Cd2TiO4 in C2/m, #12
functional: MVS
remark: doubtful
mean electron effective mass: 0.56 electron masses

SiCN2 in Pmn21, #31
functional: PBEsol
mean electron effective mass: 0.63 electron masses

Sr2GaBiO6 in C2/m, #12
functional: r2SCAN+D3(BJ)
mean electron effective mass: 0.45 electron masses

MgCd2ZnS4 in P-42m, #111
functional: r²SCAN
mean electron effective mass: 0.20 electron masses

CsKSe in F-43m, #216
functional: PBEsol+D3
mean electron effective mass: 0.32 electron masses

Mg2Nb2O7 in C2/m, #12
functional: PBEsol
mean electron effective mass: 1.86 electron masses

BeCu2Cl4 in I-42m
functional: r2SCAN+D4
mean electron effective mass: 0.38 electron masses

CaMnF6 in R-3m
functional: r2SCAN+rVV10
remark: doubtful
mean electron effective mass: 2.86 electron masses

Ba3SSe2 in Immm, #71
functional: TM
remark: doubtful
mean electron effective mass: 0.42 electron masses

MgScNS in P4/mmm
functional: WC
mean electron effective mass: 0.35 electron masses

NaBaAlH6 in F-43m, #216
functional: rSCAN
mean electron effective mass: 0.41 electron masses

Li2TiO3 in Imm2
functional: PBEsol
remark: doubtful
mean electron effective mass: 1.00 electron masses

SnGe2SiS8 in P-4, #81
functional: PBEsol
mean electron effective mass: 0.56 electron masses

BeCd4SSe4 in Imm2, #44
functional: PBEsol
mean electron effective mass: 0.10 electron masses

RbNa2AgS2 in Pnnm
functional: r2SCAN+D3(BJ)
mean electron effective mass: 0.52 electron masses

Ca4BaTe5 in I4/mmm, #139
functional: r²SCAN
mean electron effective mass: 0.38 electron masses

Ca2ScTaO6 in R-3, #148
functional: r²SCAN
mean electron effective mass: 0.83 electron masses

CsHSe in I4mm, #107
functional: vdW-DF2
mean electron effective mass: 0.35 electron masses

Cu4TaNb3O12 in C2, #5
functional: PBEsol
remark: doubtful: two programs disagree under PBEsol
mean electron effective mass: 1.89 electron masses

Cs2H6GeO6 in R-3
functional: PBEsol
mean electron effective mass: 0.40 electron masses

MgZn2P2 in P-3m1, #164
functional: TM
remark: doubtful: the cell isn't fully relaxed
mean electron effective mass: 0.22 electron masses

InAl3O6 in Cm, #8
functional: LDA
mean electron effective mass: 0.36 electron masses

KLiGa2S4 in I-4
functional: r2SCAN+D3(BJ)
mean electron effective mass: 0.37 electron masses

SrGaPO in P3m1, #156
functional: PBEsol
mean electron effective mass: 0.30 electron masses